Computed values

Crystal, Space group, System, Theory, Change in total magnetic moment of the cell on adding one Mg atom [μ_B]
Mo5B3, I4/mcm, Mg_i, r²SCAN, 0.00